Q: What does TPSS give for cubic Ca3GaO in Pm-3m, no. 221?
A: The mean atomic volume is 22.1 Å3/atom.

Q: What does HSE12 give for trigonal SrLaAg2Ga2 in P-3m1, no. 164 (remark: doubtful: it relaxed to a cell whose proportions differ from the given one's by over 8%)?
A: The lowest optical phonon frequency at Γ (imaginary shown as negative) is 74.37 cm^-1.